Computed values

| crystal | symmetry | theory | result |
|---|---|---|---|
| Cs2NaRuF6 | #225 | r2SCAN | zz component of the Cs electric-field-gradient tensor in its principal axis system 1.72 ×10²¹ V/m²; asymmetry parameter of the electric field gradient at Cs 0.00; magnitude of the Cs quadrupole coupling constant 0.142 MHz; highest nuclear quadrupole resonance frequency of cesium 0.031 MHz; zz component of the Na electric-field-gradient tensor in its principal axis system -0.27 ×10²¹ V/m²; asymmetry parameter of the electric field gradient at Na 0.00 |
| K2TlUTe4 | #10 | r2SCAN+rVV10 | zz component of the Tl electric-field-gradient tensor in its principal axis system 4.99 ×10²¹ V/m²; asymmetry parameter of the electric field gradient at Tl 0.29 |
| BaCrP2O7 | #2 | r2SCAN+U | zz component of the Ba electric-field-gradient tensor in its principal axis system -9.05 ×10²¹ V/m²; asymmetry parameter of the electric field gradient at Ba 0.61; magnitude of the Ba quadrupole coupling constant 51.7 MHz; highest nuclear quadrupole resonance frequency of barium 27.4 MHz; zz component of the Cr electric-field-gradient tensor in its principal axis system -1.63 ×10²¹ V/m²; asymmetry parameter of the electric field gradient at Cr 0.48 |
| AgTi2(PO4)3 | R-3c | r2SCAN | zz component of the Ag electric-field-gradient tensor in its principal axis system -5.16 ×10²¹ V/m²; asymmetry parameter of the electric field gradient at Ag 0.00; zz component of the Ti electric-field-gradient tensor in its principal axis system 0.178 ×10²¹ V/m²; asymmetry parameter of the electric field gradient at Ti 0.00; magnitude of the Ti quadrupole coupling constant 1.07 MHz; highest nuclear quadrupole resonance frequency of titanium 0.228 MHz |
| YSbI6 | #5 | r2SCAN+rVV10 | zz component of the Y electric-field-gradient tensor in its principal axis system 0.174 ×10²¹ V/m²; asymmetry parameter of the electric field gradient at Y 0.57; zz component of the Sb electric-field-gradient tensor in its principal axis system -1.21 ×10²¹ V/m²; asymmetry parameter of the electric field gradient at Sb 0.32; magnitude of the Sb quadrupole coupling constant 15.9 MHz; highest nuclear quadrupole resonance frequency of antimony 4.69 MHz |
| CaBeB2O5 | #14 | r2SCAN | zz component of the Ca electric-field-gradient tensor in its principal axis system -4.32 ×10²¹ V/m²; asymmetry parameter of the electric field gradient at Ca 0.31; magnitude of the Ca quadrupole coupling constant 4.26 MHz; highest nuclear quadrupole resonance frequency of calcium 0.905 MHz; zz component of the Be electric-field-gradient tensor in its principal axis system 0.184 ×10²¹ V/m²; asymmetry parameter of the electric field gradient at Be 0.77 |
| CsPbCdCl5 | #15 | r2SCAN+rVV10 | zz component of the Cs electric-field-gradient tensor in its principal axis system 6.67 ×10²¹ V/m²; asymmetry parameter of the electric field gradient at Cs 0.06; magnitude of the Cs quadrupole coupling constant 0.553 MHz; highest nuclear quadrupole resonance frequency of cesium 0.118 MHz; zz component of the Pb electric-field-gradient tensor in its principal axis system -21.0 ×10²¹ V/m²; asymmetry parameter of the electric field gradient at Pb 0.19 |
| YPtGa | #62 | r2SCAN | zz component of the Y electric-field-gradient tensor in its principal axis system 2.49 ×10²¹ V/m²; asymmetry parameter of the electric field gradient at Y 0.37; zz component of the Ga electric-field-gradient tensor in its principal axis system 8.05 ×10²¹ V/m²; asymmetry parameter of the electric field gradient at Ga 0.10; magnitude of the Ga quadrupole coupling constant 33.3 MHz; highest nuclear quadrupole resonance frequency of gallium 16.7 MHz |